DFT results

At the r²SCAN+rVV10 level, an individual Cu adatom on Ir(111) at +3% (tensile) in-plane biaxial strain (remark: the program warned about an electronic state) shows a nearest-neighbor Ir distance at the saddle point of the minimum-barrier hop of 2.41 Å, a transition-state height above the clean surface's topmost atom, for the lowest-barrier hop of 1.88 Å, a Bader charge at the saddle point of the lowest-barrier hop of 0.28 e and a magnitude of the Hirshfeld atomic spin population N↑ − N↓ of the adatom at the easiest hop's saddle point of 0.00 μB.

At the transition-state theory on rev-vdW-DF2//r²SCAN+rVV10 level, the reaction [C2H3O2]* + Mo(MeCp)(CO)2(NO) → [C2H3O2]Mo(MeCp)(CO)(NO)* + CO (Mo(MeCp)(CO)2(NO) = dicarbonyl(methylcyclopentadienyl)(nitrosyl)molybdenum) at a full inhibitor layer of acetic acid (bound by AcOH → C2H3O2* + ½ H2; 7.4 per nm²) on clean tungsten (110) surface (surface cell area 1.48 nm², p = 10 Pa) (remark: not checked against measurements; an unconfirmed saddle; with estimated vibrations) shows an Arrhenius activation energy E$_a$ with the adsorbed state as initial state, T = 250 °C of 1.72 eV, a log10 of the surface reaction rate constant relative to the adsorbed state, k in s⁻¹, T = 250 °C of -7.7, a log10 of the backward rate constant (s⁻¹) at 250 °C of 8.5 and a lg of the reactive collision probability at the surface at 250 °C of -22.6.

According to DFT-r2SCAN, N$_{i}$ in cubic RhAl (space group Pm-3m) (ground-state configuration, N adjacent to 2 Rh and 4 Al) has a QTAIM atomic charge q(N) of -2.09 e and a N Bader volume of 11.0 Å3.

According to a collision-limit estimate on r²SCAN-D4//PBE0-D3(BJ), the gas-phase reaction HfCl3(NEtMe) → HfCl2(NEtMe) + Cl (remark: not checked against measurements) has a log10 k$_∞$ (s⁻¹), upper bound, 200 °C of -39.8, a log10 k$_∞$ (s⁻¹), upper bound, 300 °C of -29.9 and a log10 k$_∞$ (s⁻¹), upper bound, 400 °C of -23.0.

At the CCSD(T)//ωB97X-D3(BJ) level, the gas-phase dissociative ionization e⁻ + SiH3(NEt2) → SiH3 + NEt2⁺ (rearranged) + 2 e⁻ (remark: not checked against measurements) shows a thermochemical threshold E$_{th}$(0 K) of 8.90 eV.

At the B3LYP-D4/C-PCM level, the intermediate in the aqueous oxidation of the Si-Si bond of SiH2(OH)-Si(SiH3)3 (a cluster model of silicon) by HO2⁻ (3 further explicit waters, etchant at 1 mol/L, multistep oxidation; at this point: adduct) shows a d(Si–Si) for the bond to the leaving group of 2.386 Å.

At the DFT-r2SCAN level, an unsupported 0.77-nm-thick nanosheet with (100) faces, made of orthorhombic NiSi (space group Pnma) (atomic layers: 12, termination: Si on Ni (both surfaces), as-cut outer layer spacing: 0.87 Å, adsorbate: O (ordered, top surface), coverage: 5.4 atoms/nm²) shows a N(E$_F$) per atom of the conductor of 0.387 states/(eV atom).

At the r²SCAN with semicore states level, an O atom (bonded to 1 In, 1 Ga and 2 Zn at 1.81 to 2.16 Å) in amorphous In-Ga-Zn oxide (In:Ga:Zn = 1:1:2) (defect-free, quenched sample 3) (remark: such values missed their lab check; a learned potential made the glass) shows a C_Q(¹⁷O) of -1.65 MHz.

According to DFT-r2SCAN, TaN (space group P-6m2) (WC-type structure, in shear on (10-10) along [-12-10], other stresses relaxed) has an ε$_⊥$ (normal to the slip plane) at shear strain γ = 21% of 3.3 %, an ε$_⊥$ (normal to the slip plane) at shear strain γ = 24.5% of 4.3 %, an ε$_⊥$ (normal to the slip plane) at shear strain γ = 28% of 5.3 % and an ε$_⊥$ (normal to the slip plane) at shear strain γ = 31.5% of 6.3 %.

According to r²SCAN+rVV10, hexafluoroacetylacetone (enol) adsorbed on dried amorphous SiO2, with strained, exposed Si and 1.4 free OH per nm² (coverage 0.69 per nm², reacted: split into C5HO2F6 (on Si) and H (on O), 1 O-H bond opened) (remark: this method missed its lab check; one small patch, and a learned potential made the glass; the surface is metastable, as it has a lower form; other products may be lower) has a reactive chemisorption energy, gas-phase reference (negative = exothermic) of -2.64 eV.

At the RPBE//rev-vdW-DF2 level, the elementary step COH* → OH* + C* on Mo$_3$Si(110) with Si termination (remark: not checked against measurements) shows a surface reaction energy ΔE, each adsorbate in its own cell of -0.37 eV.

At the DFT-HSE06 level, Al on La's site in hexagonal La2O3 (space group P-3m1) (net spin 0 μB at charge 0 and 1 μB at charge -1) (remark: depends on the cell's size; from an extrapolated curve; such values missed their lab check) shows a lattice relaxation energy in charge state -1, starting from the relaxed structure of charge state 0 of 0.89 eV and an electron–phonon coupling strength (Huang–Rhys factor) in charge state -1, from the geometry of charge state 0 of 28.

At the DFT-r2SCAN level, a Ga atom (bonded to 5 O; 3.01 Å from the defect) at interstitial H (charge -1; as a hydroxyl; nearest metals In at 2.6 Å, Zn at 2.6 Å, Ga at 3.0 Å, Ga at 3.0 Å and Ga at 3.1 Å) in amorphous InGaZnO4 of low density (5.24 g/cm³) (remark: such values missed their lab check; a learned potential made the glass; metals trap two of the electrons, and in HSE06 such forms are almost never as stable as charge +1) shows a ⁷¹Ga C_Q of 14.6 MHz and an EFG asymmetry parameter η of 0.70.

At the r²SCAN-D4//ωB97X-D3(BJ) level, the ligand redistribution GeCl$_4$(g) + SiH$_2$I$_2$(g) → GeCl$_3$I(g) + SiH$_2$ClI(g) (remark: not checked against measurements) shows a 298 K reaction enthalpy of -21.1 kJ/mol.

According to DFT-PBEsol, anatase TiO2 with 2 In for Ti and 2 Ta for Ti in 8 formula units (lowest arrangement found, stress-free, space group P-1, the ideal anatase cell's axes a ≤ b, single domain at 0 K and fixed strain) (remark: the same calculation in r2SCAN+rVV10 missed its lab check) has a lowest principal value of the static dielectric constant κ of 15.0, an intermediate principal component of the diagonalized static dielectric tensor of 40.6 and a largest principal component of the total (electronic + ionic) static dielectric tensor of 51.8.

At the B2GP-PLYP-D3(BJ)//ωB97X-D3(BJ) level, the dissociative ionization channel Ir(allyl)(g) + e⁻ → Ir⁺(g) + allyl(g) + 2 e⁻ (remark: not checked against measurements; includes a large, rough spin-orbit shift; a ground state's spin is unsure) shows a thermochemical threshold E$_{th}$(0 K) of 12.17 eV.

According to scalar-relativistic r²SCAN, an isolated neutral C–Ga atom pair (lowest-energy state found, with respect to the isolated atoms) (remark: not checked against measurements) has an interatomic potential at 0.4 Å of 762.3 eV, an interatomic potential at 0.45 Å of 542.6 eV, an interatomic potential at 0.5 Å of 388.5 eV, an interatomic potential at 0.6 Å of 209.8 eV, an interatomic potential at 0.7 Å of 121.2 eV and an interatomic potential at 0.8 Å of 73.62 eV.

According to LAK + defect scattering theory, Cl$_{i}$ in rhombohedral Al$_5$Mo (space group R-3c) (remark: not checked against measurements; may not be converged with the cell's size) has a direction-averaged residual resistivity per atomic percent in the dilute limit of 28.6 μΩ cm per at.%.

At the HSE06 on r²SCAN geometries level, an O atom (bonded to 1 In, 1 Ga and 2 Zn; 3.51 Å from the defect) at interstitial H (charge +1; as a hydroxyl; nearest metals Zn at 2.3 Å, Zn at 2.4 Å, In at 2.6 Å, In at 2.6 Å and In at 2.8 Å) in amorphous mixed oxide of indium, gallium and zinc in the atomic proportions 3:1:2 (remark: such values missed their lab check; a learned potential made the glass) shows a C_Q(¹⁷O) of -2.52 MHz.

According to harmonic transition-state theory on rev-vdW-DF2, CH$_3$CH$_2$CH$_2$* → CH$_3$CHCH$_2$* + H* on Ru(0001) (remark: this method missed its lab check on barriers) has a lg(k$_{fwd}$/s⁻¹) at 200 °C of 12.5, a lg(k$_{fwd}$/s⁻¹) at 300 °C of 12.6, a lg(k$_{fwd}$/s⁻¹) at 400 °C of 12.6 and a log10 of the site-normalized backward rate constant in s⁻¹ at unit coverages, 300 °C of 7.3.

According to DFT-HSE06, N on Si's site next to Zn on Si's site in diamond cubic Si (space group Fd-3m) (charge 0, spin 1/2, about Cs symmetry, nucleus: Si with 3 Si at 2.32 to 2.36 Å and 1 Zn at 2.48 Å, with the most spin, mean of 2 alike) (remark: the isotropic part lacks core polarization) has a Si-29 contact hyperfine constant of -82.0 MHz and an anisotropic ²⁹Si hyperfine constant b (A∥ = a + 2b) of -24.1 MHz.

According to RPBE, S at the coincidence interface of Rh(111) with Si-terminated 3C-SiC(111) (one solute atom per 0.75 nm², matched at 4:3 surface cells, rotated by 30°, SiC strained by 0.7% and 0.7%) (remark: the same calculation in r2SCAN missed its lab check; an idealized interface, with no sites tried inside the SiC; the conductor would break within itself first; includes a transfer of charge that parted faces wouldn't have) has a Rice-Wang change in cleavage work per impurity atom (negative when embrittling), impurity left on the SiC side of the cleaved interface of -2.90 eV.

At the r²SCAN-D4//ωB97X-D3(BJ) level, the gas-phase dissociative electron attachment e⁻ + TaCl5(PMe3) → TaCl5⁻ + PMe3 (remark: not checked against measurements) shows a thermochemical threshold E$_{th}$(0 K) of -0.98 eV.

At the ωB97X-D3(BJ) level, gaseous MoH2Cl⁻ (quintet, anion of: chlorodihydridomolybdenum) shows an ω_1 (harmonic, 6 modes in ascending order) of 184 cm^-1, an ω_2 (harmonic, 6 modes in ascending order) of 280 cm^-1, an ω_3 (harmonic, 6 modes in ascending order) of 303 cm^-1, an ω_4 (harmonic, 6 modes in ascending order) of 566 cm^-1, an ω_5 (harmonic, 6 modes in ascending order) of 1606 cm^-1 and an ω_6 (harmonic, 6 modes in ascending order) of 1679 cm^-1.